Simulation summary

LDA run on MgZr3N [Pm-3m], neutral Mg-on-Zr antisite, 35-atom cell finished: D(E) averaged from about 0.4 eV below to about 0.4 eV above EF = 0.565 states/eV per atom
mTASK run on TiTa4 [R-3m] finished: D(E) averaged from about 0.4 eV below to about 0.4 eV above EF = 1.298 states/eV per atom
vdW-DF3-opt2 run on famatinite Cu3SbS4 [I-42m], Li substituting for Sb, 1 in 4 finished: D(E) averaged from about 0.4 eV below to about 0.4 eV above EF = 0.502 states/eV per atom
r2SCAN run on Sc5SbTe4 [#87], neutral C in an interstitial position, 30-atom cell finished: D(E) averaged from about 0.4 eV below to about 0.4 eV above EF = 0.582 states/eV per atom
HSE12 run on hafnium nickel silicide (HfNi2Si2) [#139] finished: D(E) averaged from about 0.4 eV below to about 0.4 eV above EF = 0.320 states/eV per atom
HSE06 run on Mg-In-Sn compound Mg2In9Sn [#123], Cu incorporated on the Mg sublattice, 1 in 4 finished: D(E) averaged from about 0.4 eV below to about 0.4 eV above EF = 0.389 states/eV per atom
PBEsol run on yttrium copper telluride (Y2CuTe) [#11], Cd incorporated on the Cu sublattice, 1 in 8 finished: D(E) averaged from about 0.4 eV below to about 0.4 eV above EF = 0.738 states/eV per atom
HISS run on Pt-Al compound Pt11Al5 [#10], neutral Pt vacancy (site 5 of 7), 32-atom cell finished: D(E) averaged from about 0.4 eV below to about 0.4 eV above EF = 0.270 states/eV per atom
mBEEF run on Fe-Pd-Sn compound FePd9Sn2 [#123], neutral Fe on the Sn site, 24-atom cell finished: D(E) averaged from about 0.4 eV below to about 0.4 eV above EF = 0.639 states/eV per atom, DOS spin polarization near EF = -27.51 %, M_tot per cell = 14.22 μ_B, maximum spin magnetic moment on a single atom = 3.594 μ_B
HSE06 run on perovskite strontium ferrate(IV), Mn incorporated on the Fe sublattice, 1 in 8 (remark: doubtful: the cell isn't fully relaxed) finished: D(E) averaged from about 0.4 eV below to about 0.4 eV above EF = 0.077 states/eV per atom, DOS spin polarization near EF = 81.39 %, M_tot per cell = 31 μ_B, maximum spin magnetic moment on a single atom = 3.843 μ_B
HSE12s run on D019 WIr3 [P63/mmc] finished: D(E) averaged from about 0.4 eV below to about 0.4 eV above EF = 0.456 states/eV per atom
mBEEF run on Ir-Sn compound Ir5Sn7 [#107] finished: D(E) averaged from about 0.4 eV below to about 0.4 eV above EF = 0.370 states/eV per atom
r2SCAN run on strontium palladium zinc silicide (Sr2Pd4ZnSi3) [#115] finished: D(E) averaged from about 0.4 eV below to about 0.4 eV above EF = 0.484 states/eV per atom
r2SCAN+SOC run on Ta-Mo compound Ta8Mo [#139], neutral H in an interstitial position, 27-atom cell finished: D(E) averaged from about 0.4 eV below to about 0.4 eV above EF = 1.116 states/eV per atom
r2SCAN run on Ga2NAs [#6], neutral As vacancy (site 3 of 3), 24-atom cell finished: D(E) averaged from about 0.4 eV below to about 0.4 eV above EF = 0.128 states/eV per atom
rev-vdW-DF2 run on silver zinc silicide (Ag2ZnSi2) [#12] finished: D(E) averaged from about 0.4 eV below to about 0.4 eV above EF = 0.322 states/eV per atom